cubic EuPdH3 (europium palladium hydride) (No. 221) / DFT-r2SCAN / abs((N_↑ − N_↓)/(N_↑ + N_↓)) at EF: 52 %